First-principles data

InGaAl₃As₅ (space group #44) / PET-OMAD-S (machine-learned potential) / volume 23.9 Å³/atom